Calculated properties

We ran r2SCAN meta-GGA on the (110) surface of Mo2IrCo (P4/mmm) (3.8 Å film) (remark: doubtful) and found that its electronic density of states near the Fermi level (within about 0.2 eV) is 1.001 states/eV per atom.
We ran r2SCAN meta-GGA on the (001) PtPS surface (#198) (8.7 Å slab) and found that its electronic density of states near the Fermi level (within about 0.2 eV) is 0.343 states/eV per atom.